| Formula | Case | Method | Remark | Result |
|---|---|---|---|---|
| amorphous HfO2 surface with an OH density of 6.7 nm⁻² | reaction O-H* + CoCp2 → O-Co(C5H5)* + CpH (CoCp2 = bis(cyclopentadienyl)cobalt), 1.19 nm² periodic slab model | rev-vdW-DF2//r2SCAN+rVV10 | not checked against measurements; one patch of a glass that a learned potential made | reaction energy (from the separated reactants to the adsorbed products) -0.24 eV |
| amorphous SiO2 surface with an OH density of 4.1 nm⁻² | reaction O-H* + Ru(acac)2(CO)2 → O-Ru(acac)(CO)2* + Hacac (Ru(acac)2(CO)2 = bis(acetylacetonato)dicarbonylruthenium) at a full inhibitor layer of bis(dimethylamino)dimethylsilane (bound by SiMe2(NMe2)2 + H* → SiC4H12N* + C2H7N; 2.1 per nm²), 1.45 nm² periodic slab model | HSE06-D3(BJ)//r2SCAN+rVV10 | not checked against measurements; one patch of a glass that a learned potential made; the slab has a lower form; the top may be a constrained point on the way into the layer | transition-state energy (relative to the separated reactants) 1.36 eV; shift of the transition-state energy by the inhibitor (inhibited less uninhibited surface, each at its best site) 1.76 eV |
| clean TiN(100) surface | reaction Ru(cymene)(chd) → Ru(chd)* + cymene* (Ru(cymene)(chd) = (1,3-cyclohexadiene)(p-cymene)ruthenium) at a full inhibitor layer of acetylacetone (enol) (bound by Hacac → C5H7O2* + ½ H2; 3.4 per nm²), at a gas pressure of 10 Pa, in a 1.78 nm² simulation cell | transition-state theory on r2SCAN+rVV10 | not checked against measurements; a structure isn't fully relaxed; a surface atom is drawn up, over an unknown barrier; from a constrained structure, not a true saddle; its electronic state is in doubt; the top may be a constrained point on the way into the layer; with estimated vibrations | log10 of the prefactor of the reaction from the adsorbed state in s⁻¹ (250 °C) 12.6; log10 of the rate constant of the reaction from the adsorbed state in s⁻¹ (250 °C) -59.2 |
| clean (110) surface of tungsten | reaction Y(MeCp)3 → C18H20Y* + H* (by C-H scission; Y(MeCp)3 = tris(methylcyclopentadienyl)yttrium), 1.13 nm² periodic slab model | RPBE//r2SCAN+rVV10 | not checked against measurements | reaction energy (from the separated reactants to the adsorbed products, with the surface annealed) -1.60 eV |
| bare Cu(111) | reaction Ru(tmm)(CO)3 → Ru(tmm)(CO)2* + CO* (Ru(tmm)(CO)3 = tricarbonyl(trimethylenemethane)ruthenium) at a full inhibitor layer of benzotriazole (bound by benzotriazole → C6H4N3* + ½ H2; 4.7 per nm²), 1.48 nm² cell, gas at 10 Pa | transition-state theory on optB88-vdW//r2SCAN+rVV10 | not checked against measurements; a surface atom is drawn up, over an unknown barrier; from a constrained structure, not a true saddle; the final products' energy is unknown; with estimated vibrations | log10 of the net rate per site in s⁻¹, ignoring competing reactions (150 °C) -27.8; log10 of the net rate per site in s⁻¹, ignoring competing reactions (250 °C) -22.7; log10 of the net rate per site in s⁻¹, ignoring competing reactions (350 °C) -19.2 |
| clean (0001) surface of ruthenium | reaction [C5H6O2]H* + Ru(acac)2(CO)2 → [C5H6O2]Ru(acac)(CO)2* + Hacac (Ru(acac)2(CO)2 = bis(acetylacetonato)dicarbonylruthenium) at a full inhibitor layer of acetylacetone (enol) (bound by Hacac → C5H7O2* + ½ H2; 2.5 per nm²), 1.57 nm² periodic slab model | optB88-vdW//r2SCAN+rVV10 | not checked against measurements | reaction energy (from the separated reactants to the adsorbed products) 0.38 eV |